Compound; Space group; System; Method; ΔH_f [eV atom⁻¹]; experiment
orthorhombic La3ZrS5; Amm2; spin polarisation off; r²SCAN+rVV10; -2.3; -
rhombohedral HfZr2C; R3m; -; r²SCAN; -0.5; -
monoclinic NH4Cu2F5·NH3; Cc; -; r²SCAN+rVV10; -1.1; -
monoclinic LiAlH4; P21/c; -; r²SCAN0; -0.2; LiAlH4 (monoclinic, P21/c): formation enthalpy -117 kJ/mol (298.15 K)
trigonal B2O3; P32; -; PBE0; -2.4; B2O3 (amorphous, vitreous): formation enthalpy -1252.2 kJ/mol, or -2.5956 eV/atom (298 K)
triclinic BaV6O16; P-1; -; r²SCAN+U; -2.4; -
trigonal Ca2Os2O7; P3121; -; r²SCAN; -2.0; -
Si2B11P; Cmc21; -; r²SCAN; -0.1; -
trigonal MgCoSb2; P3; -; r²SCAN+rVV10; -0.2; -
trigonal Sn2C; P-3m1; -; r²SCAN; 0.1; -
trigonal Sb4As2Te3; P3m1; -; r²SCAN+rVV10; 0.0; -
hexagonal BaVO3; P63/mmc; -; r²SCAN; -3.0; -
orthorhombic CuGaSi2; Imm2; -; r²SCAN; 0.1; -
orthorhombic Ag2TaSbO6; Imma; -; r²SCAN+rVV10; -1.7; -
tetragonal NaCa3MgAlIr2O12; I41/a; -; r²SCAN; -2.2; -
double perovskite Ca3OsO6; -; -; r²SCAN; -2.5; -
rhombohedral Re3Si; R-3c; -; GGA-PBEsol; 0.1; Re3Si (phase not stated): formation enthalpy -12.6 kcal/mol, or -0.137 eV/atom (298 K)
monoclinic AlHTe; P21/c; -; r²SCAN+rVV10; -0.3; -
trigonal Cu5Te2F; P321; -; r²SCAN+rVV10; -0.4; -
rhombohedral Hg3CdO4; R-3m; -; r²SCAN+rVV10; -0.6; -
triclinic BaLaTaVO6; P1; -; r²SCAN; -3.2; -
orthorhombic In2GeSe5; Cmce; -; r²SCAN+rVV10; -0.5; -
AgCu2SbO4; P-1; -; r²SCAN+rVV10; -0.9; -
monoclinic TiNbSn2; C2; -; r²SCAN; -0.2; -